aminated monoclinic HfO2(001), with 3.8 bridging NH2 and 3.8 bridging OH per nm², HfCl4 adsorbed on a full inhibitor layer of aniline (bound by aniline + NH2* → C6H6N* + NH3; 3.8 per nm²), 1.06 nm² cell / transition-state theory on HSE06-D3(BJ)//r2SCAN+rVV10 (remark: not checked against measurements; the slab has a lower form; with estimated vibrations) / Arrhenius E<sub>des</sub> for intact molecular desorption at 250 °C 0.89 eV / 150 °C rate constant for desorption as the intact molecule, as log10(k/s⁻¹) 7.1 / 250 °C rate constant for desorption as the intact molecule, as log10(k/s⁻¹) 9.2 / 350 °C rate constant for desorption as the intact molecule, as log10(k/s⁻¹) 10.5